Relaxed structures from a DFT study of the gas-phase abstraction Al(N(CH3)2)3 + Cl → Al(CH3NCH2)(N(CH3)2)2 + HCl

They can include metastable forms and fragments. Learned potentials proposed many of the starting structures.

The reactants' complex (1 Al, 6 C, 1 Cl, 18 H and 3 N atoms, doublet), relaxed in ωB97X-D3(BJ):
29
pbc="F F F"
Al -0.253 0.633 0.706
C -0.982 -1.58 2.33
H -1.512 -1.323 3.27
H -1.226 -2.637 2.099
H 0.1 -1.532 2.542
N -1.327 -0.698 1.236
C -2.741 -0.716 0.931
H -3.082 -1.726 0.623
H -2.97 -0.026 0.102
H -3.369 -0.412 1.794
C 2.604 0.939 0.223
H 3.507 0.54 0.722
H 2.856 1.067 -0.85
H 2.373 1.922 0.653
N 1.491 0.037 0.4
C 1.732 -1.286 -0.123
H 0.849 -1.922 0.029
H 2.597 -1.752 0.386
H 1.969 -1.261 -1.206
C 0.127 2.15 -1.753
H -0.565 2.532 -2.526
H 0.291 2.941 -1.009
H 1.089 1.929 -2.26
N -0.42 0.972 -1.124
C -0.684 -0.106 -2.047
H -1.422 0.209 -2.808
H 0.232 -0.412 -2.591
H -1.082 -0.978 -1.509
Cl -0.181 2.494 1.761
